Computed values

With HSE06, we obtain for Hf3O12Sn4Ti (Pm) a calculated bandgap of 3.5 eV.

Calculations on CsDyS2 (P63/mmc) with HSE06 (remark: 4f levels left out) yield a calculated bandgap of 3.1 eV.

With HSE06, we obtain for defect chalcopyrite ZnGa2Se4 (I-4) a smallest vertical energy difference, up to 5 eV, between the electron band and the next band near the conduction band edge in HSE06 of 0.97 eV.

With r2SCAN, we obtain for CuMn (P4/mmm) a maximum local magnetic moment of 3.92 Bohr magnetons, a saturation magnetisation μ_0M_s of 0.00 T, a magnitude of the spin polarisation of the Fermi-level density of states of 0.00 % and an energy change from FM to the most stable non-FM ordering of -20 meV per magnetic atom.